Simulation summary

Within r2SCAN meta-GGA, Nb3Mn3BeSi2 (space group P-62m) is found to have a density of 6.62 g/cm³, an energy above competing phases of 11 meV/atom, a cohesive energy of 5.16 eV/atom and a states at Fermi level of 0.28 per eV per atom.
Within r2SCAN meta-GGA, CsClO4 (space group P4/nbm) is found to have a density of 3.29 g/cm³, an energy above competing phases of 48 meV/atom and a cohesive energy of 2.94 eV/atom. When CsClO4 (orthorhombic, Pnma) is measured, the density is 3.327 g/cm³ (277 K).
AlHg<sub>2</sub>LiNi<sub>4</sub>O<sub>8</sub> (space group No. 10) was studied in r²SCAN+U, where its density equals 7.87 g/cm³ and its energy above competing phases equals 78 meV/atom.
Within r²SCAN+rVV10, Bi2Cu2O5 (space group P42/m) is found to have a density of 8.67 g/cm³, an energy above competing phases of 83 meV/atom and a cohesive energy of 4.11 eV/atom.